DFT results

antifluorite dirubidium oxide, (110)-oriented surface, t$_{film}$ = 14.2 Å / r2SCAN+SOC / VBM depth below vacuum 2.16 eV